Formula; Symmetry; Theory; Result
C₁₉H₁₁Cl₂CuN₃OS₂; #2; r2SCAN+rVV10; mean Bader charge (Cl) -0.70 e
Cu2 Ni1 Rh1; #99; r²SCAN; "mean Bader charge (Ni) 0.09 e; mean Bader charge (Rh) -0.19 e; mean Bader charge (Cu) 0.05 e"
Sb4 Y5; #193; r2SCAN+rVV10; "mean Bader charge (Y) 1.44 e; mean Bader charge (Sb) -1.80 e"
Bi1 Pd8 Si2; #12; r²SCAN; "mean Bader charge (Pd) -0.30 e; mean Bader charge (Si) 0.93 e; mean Bader charge (Bi) 0.53 e"
Cu3 La4 Ni1; #25; r²SCAN; "mean Bader charge (La) 1.11 e; mean Bader charge (Ni) -1.19 e; mean Bader charge (Cu) -1.08 e"
Au1 Ga1 Ni2; #123; r²SCAN; "mean Bader charge (Ni) 0.04 e; mean Bader charge (Au) -0.69 e; mean Bader charge (Ga) 0.60 e"
Ra3 Sr1 Te4; #65; r2SCAN+rVV10; "mean Bader charge (Ra) 1.44 e; mean Bader charge (Sr) 1.52 e; mean Bader charge (Te) -1.46 e"
Co2 Fe1 Ir1; #123; r²SCAN; "mean Bader charge (Fe) 0.57 e; mean Bader charge (Co) 0.21 e; mean Bader charge (Ir) -0.99 e"